compound  symmetry  system  method  remark  result
triclinic Y6Si2AsTe3  #2  V_Y^× (next to 3 Si and 3 Te), vs. pure elements, 36 atoms/cell  HSE06  doubtful: it includes the strain energy of another functional's geometry  defect formation energy 4.70 eV
tetragonal Cu4AgLa2Ge3  #115  V_La^×, supercell size: 30 atoms  HSEsol  -  density of states N(E) averaged over approximately EF ± 0.4 eV 0.306 states/eV per atom
rhombohedral Ti2Zr5N7  #166  W_Ti, with 25% tungsten  r2SCAN  -  density of states N(E) averaged over approximately EF ± 0.4 eV 0.363 states/eV per atom
monoclinic PdCo13  #8  V_Co^× (site 7 of 13), supercell size: 42 atoms  PBEsol  -  density of states N(E) averaged over approximately EF ± 0.4 eV 0.996 states/eV per atom; spin polarization ratio near the Fermi energy -54.72 %; net spin magnetic moment per cell 62.77 μB; max. atomic spin moment ms 1.786 μB